| Compound | Symmetry | Functional | Result |
|---|---|---|---|
| Nb6C3N | R3 | DFT-r2SCAN | 4d-projected local density of states at the Fermi level per eV per niobium atom 0.77; 2p-projected local density of states at the Fermi level per eV per carbon atom 0.18; 2p-projected local density of states at the Fermi level per eV per nitrogen atom 0.16 |
| Cu₅Pd₆As | Immm | DFT-r2SCAN | 4d-projected local density of states at the Fermi level per eV per palladium atom 0.22; 3d-projected local density of states at the Fermi level per eV per copper atom 0.14; 4s-projected local density of states at the Fermi level per eV per arsenic atom 0.076; 4p-projected local density of states at the Fermi level per eV per arsenic atom 0.46 |
| SnCu₅ | C2 | DFT-r2SCAN | 3d-projected local density of states at the Fermi level per eV per copper atom 0.090; 5s-projected local density of states at the Fermi level per eV per tin atom 0.078; 5p-projected local density of states at the Fermi level per eV per tin atom 0.36 |
| PtNi₂Fe | P4/mmm | DFT-r2SCAN | 3d-projected local density of states at the Fermi level per eV per iron atom 0.36; 3d-projected local density of states at the Fermi level per eV per nickel atom 0.63; 5d-projected local density of states at the Fermi level per eV per platinum atom 0.24 |
| ZnSc₈ | I4/mmm | DFT-r2SCAN | 3d-projected local density of states at the Fermi level per eV per scandium atom 1.10; 3d-projected local density of states at the Fermi level per eV per zinc atom 0.013 |
| Pt₆CoNb | C2/m | DFT-r2SCAN | 4d-projected local density of states at the Fermi level per eV per niobium atom 0.36; 3d-projected local density of states at the Fermi level per eV per cobalt atom 0.37; 5d-projected local density of states at the Fermi level per eV per platinum atom 0.61 |
| RuCu2Zn8 | C2/m | DFT-r2SCAN | 4d-projected local density of states at the Fermi level per eV per ruthenium atom 0.66; 3d-projected local density of states at the Fermi level per eV per copper atom 0.057; 3d-projected local density of states at the Fermi level per eV per zinc atom 0.007 |
| Zn₃BaSb₃ | P6₃/m | r2SCAN+rVV10 | 5d-projected local density of states at the Fermi level per eV per barium atom 0.15; 3d-projected local density of states at the Fermi level per eV per zinc atom 0.020; 5s-projected local density of states at the Fermi level per eV per antimony atom 0.009; 5p-projected local density of states at the Fermi level per eV per antimony atom 0.72 |